First-principles data

r2SCAN+rVV10 run on clean Mo(110), reaction Ru(EtCp)(NC4H4) → Ru(EtCp)* + NC4H4* (Ru(EtCp)(NC4H4) = (ethylcyclopentadienyl)(pyrrolyl)ruthenium), 1.12 nm² cell finished: d_TS(Ru–N) of the bond cleaved in the reaction = 4.06 Å, smallest of the 4 scissile ruthenium–carbon bond distances at the transition state = 2.88 Å, longest ruthenium–carbon distance in the transition state among the 4 such bonds broken in the reaction = 5.21 Å, lower bound on the magnitude of the imaginary vibrational frequency at the transition state = 56 1/cm